Calculated properties

Calculations on Ge–Ge bond scission by HF₂⁻ in water for the germanium model cluster Ge(GeH₃)(OH)₂–GeH₃ (6 further explicit waters, etchant at 1 mol/L, associative path) with ωB97M-V/SMD//B3LYP-D4 (remark: this method missed its lab check) yield an electronic energy of the reactant complex relative to the separated reactants of -40.5 kJ/mol, an electronic energy of the first transition state relative to the separated reactants (Ge-F forms and 2 H transfers) of 6.7 kJ/mol, an electronic energy of the first intermediate relative to the separated reactants (adduct) of -12.6 kJ/mol, an electronic energy of the second transition state relative to the separated reactants (Ge-Ge breaks) of 62.4 kJ/mol, an electronic energy of the second intermediate relative to the separated reactants (with the bond broken and a new group on the center) of 62.3 kJ/mol and an electronic energy of the third transition state relative to the separated reactants (H transfer) of 65.0 kJ/mol.
Calculations on the aqueous cleavage of the Sn-O bond of Sn(OH)3-OGa(OH)2(H2O) (a cluster model of an oxide of In, Ga, Zn or Sn, such as IGZO or ITO) by HF with H3O⁺ (3 further explicit waters, etchant at 1 mol/L, its parts already together, a path on which the metal first binds the new group) with ωB97M-V/SMD//B3LYP-D4 (remark: this method missed its lab check; includes the metal's uptake of water; the metal may hold too few waters; forms with a further bridge, which can be much lower, were left out) yield an electronic energy of the reactant complex relative to the separated reactants of -195.5 kJ/mol, an electronic energy of the second transition state relative to the separated reactants (2 H transfers) of -166.7 kJ/mol, an electronic energy of the second intermediate relative to the separated reactants (with the bond whole and a new group other than water on the metal) of -171.9 kJ/mol and an electronic energy of the third transition state relative to the separated reactants (Sn-O breaks) of -164.3 kJ/mol.
With ωB97M-V/SMD//B3LYP-D4, we obtain for the aqueous oxidation of the Si-Ge bond of Si(OH)3-Ge(SiH3)3 (a cluster model of SiGe) by peracetic acid (3 further explicit waters, etchant at 1 mol/L, multistep oxidation) (remark: this method missed its lab check) an electronic energy of the reactant complex relative to the separated reactants of -53.0 kJ/mol, an electronic energy of the first transition state relative to the separated reactants (Si-O forms and H transfer) of 4.9 kJ/mol, an electronic energy of the intermediate relative to the separated reactants (adduct) of -13.4 kJ/mol, an electronic energy of the second transition state relative to the separated reactants (Ge-O forms, Si-Ge breaks and O-O breaks) of 0.9 kJ/mol and an electronic energy of the product complex relative to the separated reactants of -512.2 kJ/mol.
Calculations on aqueous-phase Si–O bond cleavage by H2O, aided by NH₃, in the SiO_xN_y model cluster Si(NH₂)₂(OH)-OSiH₃ (3 further explicit waters, etchant at 1 mol/L, associative path) with ωB97M-V/SMD//B3LYP-D4 (remark: this method missed its lab check) yield an electronic energy of the reactant complex relative to the separated reactants of -41.7 kJ/mol, an electronic energy of the first transition state relative to the separated reactants (Si-O forms and H transfer) of -10.9 kJ/mol, an electronic energy of the first intermediate relative to the separated reactants (adduct) of -56.2 kJ/mol, an electronic energy of the second transition state relative to the separated reactants (H transfer) of -32.4 kJ/mol, an electronic energy of the second intermediate relative to the separated reactants (adduct) of -80.9 kJ/mol and an electronic energy of the third transition state relative to the separated reactants (2 H transfers) of -27.8 kJ/mol.
Calculations on the wet-etch step in which HF and H₃O⁺ in water jointly break the Ga-N bond of the GaN cluster model Ga(NH₂)₂(NH₃)-NHGa(NH₂)₂(NH₃) (3 further explicit waters, etchant at 1 mol/L, its parts already together, a path on which the metal first binds the new group) with ωB97M-V/SMD//B3LYP-D4 (remark: this method missed its lab check; includes the metal's uptake of water; the metal may hold too few waters; forms with a further bridge, which can be much lower, were left out) yield an electronic energy of the reactant complex relative to the separated reactants of -424.7 kJ/mol, an electronic energy of the first transition state relative to the separated reactants (Ga-F forms) of -397.5 kJ/mol, an electronic energy of the intermediate relative to the separated reactants (with the bond whole and a new group other than water on the metal) of -442.1 kJ/mol, an electronic energy of the second transition state relative to the separated reactants (Ga-N breaks) of -368.0 kJ/mol and an electronic energy of the product complex relative to the separated reactants of -450.7 kJ/mol.
Calculations on Mo–O bond cleavage in MoO₂(OH)-OMoO₂OH (a cluster model of MoO₃) by F⁻ in aqueous solution (6 further explicit waters, etchant at 1 mol/L, a path on which the metal first binds the new group) with ωB97M-V/SMD//B3LYP-D4 (remark: this method missed its lab check; includes the metal's uptake of water; the metal may hold too few waters; forms with a further bridge, which can be much lower, were left out) yield an electronic energy of the reactant complex relative to the separated reactants of -112.1 kJ/mol, an electronic energy of the first transition state relative to the separated reactants (Mo-F forms and H transfer) of -88.1 kJ/mol, an electronic energy of the intermediate relative to the separated reactants (with the bond whole and a new group other than water on the metal) of -143.3 kJ/mol and an electronic energy of the product complex relative to the separated reactants of -115.1 kJ/mol.
With ωB97M-V/SMD//B3LYP-D4, we obtain for aqueous-phase hydrolysis of the Si–O linkage in Si(CH₃)₂(OH)-OH, a cluster mimicking a low-dielectric-constant organosilicate, with the assistance of H₃PO₄ (3 further explicit waters, etchant at 1 mol/L, direct path with no adduct) (remark: this method missed its lab check) an electronic energy of the reactant complex relative to the separated reactants of -51.1 kJ/mol, an electronic energy of the transition state relative to the separated reactants (Si-O forms, Si-O breaks and H transfer) of 24.0 kJ/mol and an electronic energy of the product complex relative to the separated reactants of -47.3 kJ/mol.
Calculations on the Zn-O cleavage step in wet etching of In, Ga, Zn or Sn oxide (e.g. IGZO or ITO) with aqueous HF (cluster model Zn(OH)(H₂O)₂-OSn(OH)₃) (3 further explicit waters, etchant at 1 mol/L, a path on which the metal first binds the new group) with ωB97M-V/SMD//B3LYP-D4 (remark: this method missed its lab check; includes the metal's uptake of water; the metal may hold too few waters; forms with a further bridge, which can be much lower, were left out) yield an electronic energy of the reactant complex relative to the separated reactants of -180.5 kJ/mol and an electronic energy of the second transition state relative to the separated reactants (Zn-O breaks) of -159.4 kJ/mol.
With ωB97M-V/SMD//B3LYP-D4, we obtain for the aqueous oxidation of the Si-Ge bond of SiH2(GeH3)-GeH3 (a cluster model of SiGe) by Br2 (3 further explicit waters, etchant at 1 mol/L, one-step oxidation) (remark: this method missed its lab check) an electronic energy of the reactant complex relative to the separated reactants of -7.0 kJ/mol, an electronic energy of the transition state relative to the separated reactants (Si-O forms, Ge-Br forms, Si-Ge breaks, Br-Br breaks and H transfer) of 53.5 kJ/mol and an electronic energy of the product complex relative to the separated reactants of -313.1 kJ/mol.
With ωB97M-V/SMD//B3LYP-D4, we obtain for the aqueous cleavage of the Ti-O bond of Ti(OH)3-OTi(OH)3 (a cluster model of TiO2) by acetic acid (3 further explicit waters, etchant at 1 mol/L, a path on which the metal first binds the new group) (remark: this method missed its lab check; includes the metal's uptake of water; the metal may hold too few waters; forms with a further bridge, which can be much lower, were left out) an electronic energy of the reactant complex relative to the separated reactants of -88.6 kJ/mol, an electronic energy of the first transition state relative to the separated reactants (Ti-O forms) of -84.5 kJ/mol, an electronic energy of the first intermediate relative to the separated reactants (with the bond whole and a new group other than water on the metal) of -100.5 kJ/mol, an electronic energy of the second transition state relative to the separated reactants (H transfer) of -58.9 kJ/mol, an electronic energy of the second intermediate relative to the separated reactants (with the bond whole and a new group other than water on the metal) of -87.0 kJ/mol and an electronic energy of the product complex relative to the separated reactants of -51.7 kJ/mol.
Calculations on the H₃PO₄-assisted hydrolysis of the Si-H bond of Si(OSiH₃)₂(SiH₃)-H in aqueous solution (cluster model of silicon's native oxide) (3 further explicit waters, etchant at 1 mol/L, associative path) with ωB97M-V/SMD//B3LYP-D4 (remark: this method missed its lab check) yield an electronic energy of the reactant complex relative to the separated reactants of -33.8 kJ/mol, an electronic energy of the first transition state relative to the separated reactants (Si-O forms and 2 H transfers) of 29.8 kJ/mol, an electronic energy of the intermediate relative to the separated reactants (adduct) of 14.6 kJ/mol, an electronic energy of the second transition state relative to the separated reactants (Si-H breaks and H transfer) of 39.7 kJ/mol and an electronic energy of the product complex relative to the separated reactants of -100.0 kJ/mol.
Calculations on Ti–O bond cleavage in Ti(OH)₃-OTi(OH)₃ (a cluster model of TiO₂) by F⁻ in aqueous solution (no further explicit waters, etchant at 1 mol/L, a path on which the metal first binds the new group) with ωB97M-V/SMD//B3LYP-D4 (remark: this method missed its lab check; includes the metal's uptake of water; the metal may hold too few waters; with so few waters the separated reactants lie too high, so the etchant seems too reactive; forms with a further bridge, which can be much lower, were left out) yield an electronic energy of the reactant complex relative to the separated reactants of -91.4 kJ/mol, an electronic energy of the first transition state relative to the separated reactants (Ti-F forms) of -83.7 kJ/mol, an electronic energy of the intermediate relative to the separated reactants (with the bond whole and a new group other than water on the metal) of -124.6 kJ/mol, an electronic energy of the second transition state relative to the separated reactants (Ti-O breaks) of -86.9 kJ/mol and an electronic energy of the product complex relative to the separated reactants of -103.9 kJ/mol.